Calculated properties

formula & symmetry & case & theory & remark & formation energy [eV per atom] \\
\hline
Fe6InGaB & P-6 & - & LDA & - & -0.1 \\
BaPt2In & P63/mmc & - & PBEsol & - & -0.6 \\
Ag5F6 & C2/m & - & r2SCAN & doubtful: it includes the strain energy of another functional's geometry & -1.2 \\
SrMg2As2 & P-3m1 & - & PBEsol & - & -1.0 \\
SiGe3S8 & P1 & - & r2SCAN+D3(BJ) & - & -0.6 \\
CoCuO3 & R-3 & - & r2SCAN & - & -0.9 \\
AlGa5P2As4 & C2/m & - & PBEsol & - & -0.1 \\
Cd2Hg2STe3 & R3m & - & HSE06 & doubtful: it includes the strain energy of another functional's geometry & -0.4 \\
VPt8 & I4/mmm & - & r2SCAN+D3(BJ)-ATM+SOC & doubtful: it includes the strain energy of another functional's geometry & -0.3 \\
Ta4Mo3 & P6/mmm & - & OFR2 & - & 0.0 \\
Pb4SeTe2S & Cmmm & - & MS2 & doubtful: it includes the strain energy of another functional's geometry & -0.4 \\
NbRuP & Pnma & - & MACE-MPA-0 (machine-learned potential) & - & -0.9 \\
scandium sesquiselenide (Sc2Se3) & P21/m & - & PET-OMAD-S (machine-learned potential) & - & -1.7 \\
Sc6As2Se3S & C2 & - & r2SCAN+rVV10 & doubtful: it includes the strain energy of another functional's geometry & -1.9 \\
Sn3Ge2S2Se8 & Cm & sheet, 1 layer & LDA & doubtful: it includes the strain energy of another functional's geometry & -0.2 \\
Be2In4SiGeN8 & Amm2 & - & PBEsol & - & -0.4 \\